{"compound": "monoclinic Ca3PbSn2Te6", "space_group": "C2/m", "method": "HSE06", "energy of mixing from CaSnTe2 and CaPbTe2 in the P4/mmm structure [meV/atom]": 0.437}